Calculated properties

Formula; Space group; Theory; Result
YAl3N4; Cm; r²SCAN; "Y root mean square displacement (1D RMSD) at 298 K 0.067 Å; Al root mean square displacement (1D RMSD) at 298 K 0.065 Å; N root mean square displacement (1D RMSD) at 298 K 0.070 Å"
Ga₅O₈H; P6₃mc; r²SCAN; "Ga root mean square displacement (1D RMSD) at 298 K 0.062 Å; O root mean square displacement (1D RMSD) at 298 K 0.070 Å; H root mean square displacement (1D RMSD) at 298 K 0.167 Å"
CsGa3(SeO3)2F6; P63mc; r²SCAN; "Cs root mean square displacement (1D RMSD) at 298 K 0.150 Å; Ga root mean square displacement (1D RMSD) at 298 K 0.088 Å; Se root mean square displacement (1D RMSD) at 298 K 0.092 Å; O root mean square displacement (1D RMSD) at 298 K 0.114 Å; F root mean square displacement (1D RMSD) at 298 K 0.116 Å"
MgAg₆F₁₂; R3̄; r²SCAN; "Ag root mean square displacement (1D RMSD) at 298 K 0.118 Å; Mg root mean square displacement (1D RMSD) at 298 K 0.096 Å; F root mean square displacement (1D RMSD) at 298 K 0.143 Å"
RuSbO₄; I4₁md; r²SCAN; "Ru root mean square displacement (1D RMSD) at 298 K 0.049 Å; Sb root mean square displacement (1D RMSD) at 298 K 0.051 Å; O root mean square displacement (1D RMSD) at 298 K 0.072 Å"
Nb₇TaLi₈O₂₄; R3; r²SCAN; "Li root mean square displacement (1D RMSD) at 298 K 0.121 Å; Ta root mean square displacement (1D RMSD) at 298 K 0.060 Å; Nb root mean square displacement (1D RMSD) at 298 K 0.061 Å; O root mean square displacement (1D RMSD) at 298 K 0.080 Å"
Hf2Ni2InBi; I-42d; r²SCAN; "Hf root mean square displacement (1D RMSD) at 298 K 0.066 Å; Ni root mean square displacement (1D RMSD) at 298 K 0.069 Å; In root mean square displacement (1D RMSD) at 298 K 0.069 Å; Bi root mean square displacement (1D RMSD) at 298 K 0.065 Å"
ZnLaPO; P4/nmm; r²SCAN; "La root mean square displacement (1D RMSD) at 298 K 0.075 Å; Zn root mean square displacement (1D RMSD) at 298 K 0.100 Å; P root mean square displacement (1D RMSD) at 298 K 0.088 Å; O root mean square displacement (1D RMSD) at 298 K 0.083 Å"